Calculated properties

With G0W0@ωB97X-D3(BJ)//ωB97X-D3(BJ), we obtain for gaseous HfCp2(OH)2 (name: bis(cyclopentadienyl)dihydroxohafnium) (remark: not checked against measurements) a binding energy of occupied level 13 (counted from the highest, with levels of like energy grouped) of 22.6 eV, a binding energy of occupied level 14 (counted from the highest, with levels of like energy grouped) of 27.1 eV and a binding energy of occupied level 15 (counted from the highest, with levels of like energy grouped) of 28.9 eV.